Calculated properties

gaseous Zn(OH)(iPr-amd), name: (N,N'-diisopropylacetamidinato)(hydroxo)zinc / ωB97X-D3(BJ) / R_Zn–O: 1.805 Å / zinc–nitrogen distance (centre to ligand): 2.019 Å / nitrogen–zinc–nitrogen angle: 66 ° / N-Zn-O bond angle (min.): 143 ° / largest N–Zn–O bond angle: 151 °
amorphous SiOC (9 at.% C, no H, modeled as Si42C10O64), one Ar atom / rev-vdW-DF2 on r²SCAN+rVV10 geometries (remark: not checked against measurements; the glass is a bond-switching model; in some cells the top is approximate, as no saddle converged) / median activation energy of permeability for 5 model cells (peak of the lowest-barrier path across the glass, gas-phase reference): 1.07 eV / activation energy for diffusion, from the most stable site to the top of the easiest path through the glass (median of 5 cells): 1.34 eV
polar orthorhombic (Pca21) ZrO2 with Zn on 3.12% of the cation sites and W on 3.12% of the cation sites, stress-free, one quasi-random Zr30ZnWO64 cell / LDA (remark: not checked against measurements) / a lattice parameter: 5.207 Å / b: 5.007 Å / unit-cell dimension along the c axis: 5.025 Å
B-niobia (#15), P_i / DD-RSH-CAM (remark: a lower state may be missing; an unsure finite-size correction; this method missed its lab check on levels) / ZPL energy for hole capture by the +4 charge state: 3.63 eV / Franck–Condon relaxation energy on hole trapping by the +4 charge state: 1.24 eV / ⟨ħω⟩ (h⁺ capture, initial q = +4): 81 meV / lower bound on the electron–phonon coupling strength (Huang–Rhys S) for hole capture at defect charge +4: 15.4 / classical NMP hole-capture barrier (initial charge state +4): 1.16 eV / vertical emission energy for radiative hole capture by the +4 state: 2.39 eV
molybdenum (#229), Nb_Mo at the 1/2⟨111⟩ screw dislocation, Burgers vector b = 1/2⟨111⟩, ξ = ⟨111⟩, linear defect density of 1 per 8.1 Å / r²SCAN on PBEsol geometries (remark: this method missed its lab check in other metals; only the best place tried, as it's hardly bound or is repelled) / dislocation binding energy E_b (E_b > 0 means attraction): 0.03 eV
amorphous In2O3, O atom (bonded to 4 In at 2.16 to 2.25 Å), defect-free, melt-quenched sample 3 / r2SCAN (remark: such values missed their lab check; a learned potential made the glass) / C_Q (e²qQ/h) of ¹⁷O: -2.54 MHz / quadrupole asymmetry parameter η: 0.60
amorphous SiBCN with 8% H (modelled as Si28B24N54C8H10), reaction B-C + H2O → B-OH + H-C of one molecule with one B-C bond, at one 1.61 Å bond picked as typical, with the attacked B bonded to 2 N and 1 C, and the leaving C to 1 B and 3 Si at angles of 102°, 110° and 132° to the bond / rev-vdW-DF2 on r²SCAN+rVV10 geometries (remark: not checked against measurements; the glass is a bond-switching model; this glass's gap and easiest reactions may be those of defects) / pre-reaction complex (PRC) formation energy from the free gas molecule and the empty glass host: -0.64 eV
amorphous multicomponent oxide with In, Ga and Zn cations in a mole ratio of 4:2:3, O atom (bonded to 1 In and 2 Ga; 2.91 Å from the defect) at an O vacancy (charge +2; the missing O was bonded to 2 In and 2 Zn; nearest metals Zn at 2.3 Å, In at 2.5 Å, Zn at 2.6 Å, In at 3.1 Å and In at 3.3 Å) / r2SCAN (remark: such values missed their lab check; a learned potential made the glass) / C_Q (e²qQ/h) of ¹⁷O: 6.62 MHz / quadrupole asymmetry parameter η: 0.39
Bi_N in free-standing monolayer h-BN / r²SCAN+rVV10 (remark: such values missed their lab check) / charge-state transition level (0/+1) referenced to the VBM: -0.04 eV / (+1/0) transition level referenced to vacuum: -6.08 eV / charge-state transition level (-1/0) referenced to the VBM: 4.79 eV / (0/-1) transition level referenced to vacuum: -1.25 eV
splitting of the Si–N linkage of Si(NH2)3-NHSiH3 (a molecular model of silicon nitride) by a pair of HF molecules in aqueous media, 3 extra explicit H2O, [preassociated etchant] = 1 M, associative mechanism / ωB97M-V/SMD//B3LYP-D4 (remark: this method missed its lab check) / ΔG(separated reactants → reactant complex) at 25 °C: -11.8 kJ/mol / relative Gibbs energy of TS1 (Si-F formation, 25 °C, separated reactants taken as zero): 6.2 kJ/mol / ΔG of the first intermediate (adduct) vs. separated reactants at 25 °C: -50.6 kJ/mol / G(TS2, 2 H transfers) − G(separated reactants) at 25 °C: -42.8 kJ/mol / ΔG(separated reactants → adduct Int2) at 25 °C: -80.4 kJ/mol / ΔG(TS3, Si–F formation) vs. separated reactants at 25 °C: -59.1 kJ/mol
(11-20) 180° domain wall in wurtzite Al0.833Mg0.083Ti0.083N, armchair 180° wall, one random site decoration, 240 sites / r²SCAN+rVV10 (remark: not checked against measurements) / domain wall energy density: 274 mJ/m² / mean domain-wall motion barrier (rigid planar wall, one step): 238 mJ/m²
amorphous InGaZnO4 generated with a cooling rate of 3 K/ps, O atom (bonded to 1 In and 2 Ga; 3.58 Å from the defect) at interstitial H (charge -1; as H on metal; nearest metals Ga at 1.7 Å, Zn at 1.9 Å, Ga at 2.4 Å, Ga at 2.6 Å and Ga at 3.2 Å) / r2SCAN (remark: not checked against measurements; a learned potential made the glass; usually not the lowest form at this charge; without the cell's charged background, about 0.2 eV higher per unit of positive charge; with the core hole its sign may differ) / O 1s XPS binding energy shift (initial-state approximation) referenced to the mean of all O sites in the defect-free film: 0.21 eV / ΔE_B(O 1s, initial state) with respect to the same site in the defect-free cell: -0.16 eV
gas-phase dissociative ionization e⁻ + B(NMe3) → B + NMe3⁺ + 2 e⁻ / CCSD(T)//ωB97X-D3(BJ) (remark: not checked against measurements) / minimum energy thermochemically required for the reaction at 0 K: 8.73 eV
beta-trisilicon tetranitride (#176), Al_Si-H_i, charge -1, spin 1/2, about Cs symmetry, nucleus: N with 2 Si at 1.70 Å and 1 Al at 1.84 Å, 2.37 Å from the atom with the most spin / HSE06 (remark: this charge is never the stable one) / isotropic ¹⁴N hfcc: 8.66 MHz / dipolar hyperfine coupling T of ¹⁴N (A∥ = A_iso + 2T): 3.71 MHz / ∫(ρ↑ − ρ↓) dV over the atom's Voronoi cell: 0.062 electrons / PAW-sphere s spin population of the atom: 0.004 electrons / atomic p spin population ρ_p (PAW sphere): 0.044 electrons
the reaction RuCp2* + O* → Ru(cyclo[CCHCHCHCH])(Cp)* + OH* on Ru(0001) / harmonic transition-state theory on RPBE//rev-vdW-DF2 / 200 °C forward rate constant per site at unit coverages, log10(k/s⁻¹): 4.8 / 300 °C forward rate constant per site at unit coverages, log10(k/s⁻¹): 6.1 / 400 °C forward rate constant per site at unit coverages, log10(k/s⁻¹): 7.1 / 300 °C reverse rate constant per site at unit coverages, log10(k/s⁻¹): -3.3
Pca2₁ ZrO2 with 6.25% Ce on the cation sites, film orientation (111), biaxial strain -2%, alloy model: one Zr30Ce2O64 SQS, domain state: single, tensor axes: 1 = long axis, 3 = P direction from the fluorite reference / r2SCAN (remark: not checked against measurements) / elastic tensor component C44: 85 GPa / elastic tensor component C55: 85 GPa / elastic tensor component C66: 122 GPa
amorphous SiO2 with 4.1 OH per nm², N atom (bonded to 2 C and Al, and to Si of the surface) of intact adsorbed Al(NMe2)3, coverage 0.69 per nm² / PBEsol ΔSCF on r²SCAN+rVV10 geometries (remark: not checked against measurements; one small patch, and a learned potential made the glass; the surface is metastable, as it has a lower form; at best metastable, as a reacted form is lower) / N 1s core-level shift vs. N bonded to 2 C and Al in gaseous tris(dimethylamido)aluminum: 0.83 eV
Al_1 on Cu(100) / transition-state theory on r²SCAN+rVV10 (remark: this method missed its lab check on barriers; the prefactor is assumed, and may be tenfold off) / surface exchange rate per path for the adatom at 25 °C: 0.23 s⁻¹ / surface exchange rate per path for the adatom at 100 °C: 120 s⁻¹ / surface exchange rate per path for the adatom at 250 °C: 140000 s⁻¹ / surface exchange rate per path for the adatom at 400 °C: 7.1e+06 s⁻¹
oxygen vacancy in 1:1:4 amorphous In-Ga-Zn oxide (In:Ga:Zn cation ratio), sample #6, 156 atoms / HISS (remark: a learned potential made the glass; not checked against measurements) / energy separation E_C − E_T for the +2/0 transition between the lowest-energy sites of the two charge states: -0.11 eV
sphalerite-type AlN with 4.17% Be occupancy of the cation sites and 4.17% O occupancy of the anion sites, fully relaxed Al46Be2N46O2 supercell, one special quasi-random structure / PBEsol (remark: not checked against measurements) / a lattice parameter: 4.363 Å
gaseous GaH2(OMe), name: dihydrido(methoxo)gallium / ωB97X-D3(BJ) / Hirshfeld charge on Ga: 0.49 e / q_Hirshfeld of each terminal H on the central Ga: -0.12 e / net Hirshfeld charge on the methoxide ligand: -0.27 e
amorphous ternary oxide containing indium and zinc in a mole ratio of 1 to 2, In atom (neighbours O at 2.03, 2.13, 2.16 and 2.54 Å; nearest metal Zn at 3.02 Å; 1.86 Å from the defect) with the most spin in its sphere at an O vacancy (charge +1; the missing O was bonded to 4 In; nearest metals In at 1.9 Å, In at 2.0 Å, In at 2.5 Å, Zn at 2.9 Å and In at 3.0 Å) / r2SCAN (remark: a learned potential made the glass; it may ionize in a larger cell; this form is never the stable one in HSE06) / integrated s spin density within the atom's PAW sphere: 0.084 electrons / p-electron spin moment of the atom within its PAW sphere: 0.057 electrons / d spin density integrated over the atom's PAW sphere: 0.006 electrons
the reaction Ti(CH3C(CH2)CH3)(N(CH3)2)2Cl* → Ti(N(CH3)2)2Cl* + CH3C(CH2)CH3* on Al-terminated γ-TiAl(110) / harmonic transition-state theory on RPBE//rev-vdW-DF2 (remark: the program warned about an electronic state) / log10(k_1/s⁻¹), forward step, T = 200 °C: 10.5 / log10(k_1/s⁻¹), forward step, T = 300 °C: 11.2 / log10(k_1/s⁻¹), forward step, T = 400 °C: 11.6 / 300 °C reverse rate constant per site at unit coverages, log10(k/s⁻¹): -3.0
amorphous In-Ga-Zn oxide (In:Ga:Zn = 2:1:1), O atom (bonded to 2 In and 1 Ga; 3.47 Å from the defect) at an O vacancy holding two H (charge +2; as one H on metal and a hydroxyl; the missing O was bonded to 2 In and 2 Zn; nearest metals Zn at 1.9 Å, In at 2.2 Å, In at 2.2 Å, Zn at 2.6 Å and Zn at 3.5 Å) / r2SCAN (remark: such values missed their lab check; a learned potential made the glass) / C_Q (e²qQ/h) of ¹⁷O: 5.04 MHz / quadrupole asymmetry parameter η: 0.62